First-principles data

## 2H-WS2 (P63/mmc), N on S's site next to interstitial H, 2H polytype, at the measured lattice, charge 0, atom: N with 1 H at 1.02 Å and 3 W at 2.10 Å, part of the defect
HSE06 ΔSCF on r2SCAN geometries results
remark: such values missed their lab check
N 1s XPS chemical shift vs. N on the S site (q = -1): 2.06 eV

## Si3N4/GaN (polar faces), N atom (bonded to 2 Si at 1.69 Å with an angle of 131°; 4.8 Å from the defect's centre; 1.6 Å into the amorphous Si3N4 from the interface at the N face (000-1) of GaN) at an N vacancy (charge -1; 5.5 Å into the amorphous Si3N4 from the interface at the Ga face (0001) of GaN) in a stack
PBEsol ΔSCF on HSE06 geometries results
remark: atoms' shifts narrowly missed their lab check; one small model of the interface; includes a wider rearrangement of the stack; atoms move off their sites; a bond of the stack has broken
N 1s binding energy shift with respect to the same atom without the defect: -0.13 eV
initial-state contribution to the N 1s core-level shift relative to the same atom without the defect: -0.13 eV
screening part of the defect-induced N 1s core-level shift (same atom, with vs. without the defect): 0.00 eV